Calculated properties

formula, space group, system, functional, "nearest-neighbour Au–As distance, charge state -2 [Å]", magnitude of the Au displacement from its lattice site for defect charge -2 [Å]
cubic ordered AlSb0.125As0.875, "F-43m, #216", "gold dopant on an aluminum site, an ordered alloy, on the 16e site with 3 As + 1 Sb neighbours at a mean 2.49 Å", HSE06, 2.49, 0.39